Simulation summary

With BEEF-vdW, we obtain for a sheet of HfSn2S4Se2 (C2/m) (2 layers) a m$_{h}$* (harmonic average over directions) of 0.251 m_e.
Calculations on hexagonal La$_{6}$IrSn$_{2}$ intermetallic (P-62m) with HISS yield an average DOS within approximately ±0.2 eV of the Fermi level of 0.988 states/eV per atom.
Calculations on MnZn2WO6 (R3) with r²SCAN (remark: not the ground state) yield a largest local magnetic moment (spin contribution) of 4.249 Bohr magnetons.
With DD-r2SCANH, we obtain for Al substituting for B in SrGa2B2O7 (R32) (1 in 8) a calculated widest band gap in the vicinity of the Fermi level of 7.870 eV and a calculated energy gap between occupied and unoccupied states of 7.870 eV.
With GGA-PBEsol, we obtain for the (110) surface of ZnSnBi2 (I-42d) (9.1 Å film) an average DOS within approximately ±0.2 eV of the Fermi level of 0.124 states/eV per atom.
With GGA-PBEsol, we obtain for rhombohedral Y$_{4}$PtZn$_{2}$Al intermetallic (R-3m) a bulk elastic modulus of 79 GPa.
With r²SCAN, we obtain for iron substituting for ruthenium (Fe$_{\mathrm{Ru}}$) in cubic Ta$_{3}$Ru intermetallic (Pm-3n) (substitution level 1/8) an average DOS within approximately ±0.4 eV of the Fermi level of 0.602 states/eV per atom.
With HSE12, we obtain for the (110) surface plane of tetragonal Sr$_{2}$AgZn intermetallic (P4/mmm) (8.2 Å thick film) a work function φ of 2.69 eV.